First-principles data

HSE06 on r2SCAN+rVV10 geometries gives layered hexagonal AlN doped with 8.33 cat% Sc, held flat (clamped to the wurtzite phase's (0001) plane at +1% biaxial strain, one quasi-random Al44Sc4N48 cell) (remark: not checked against measurements) a VBM relative to the wurtzite film's VBM (anion-aligned) of 1.38 eV and a lowest unoccupied eigenvalue with the wurtzite film's set to zero (anion alignment) of -0.02 eV.